First-principles data

Mo2SSe3, atomically thin sheet, in-plane uniaxial ε = +2%, ⊥ shortest lattice translation, other dimensions kept constant by DFT (r2SCAN) => calculated energy gap 1.6 eV
ZrTa4C5 (R-3m), -1.5% (0001) biaxial strain by DFT (PBEsol) => electronic DOS in a window of about ±0.2 eV centered on the Fermi energy 0.282 states/eV per atom, strain energy 10.06 meV per atom, mean in-plane normal stress in the tension-positive convention -9.477 GPa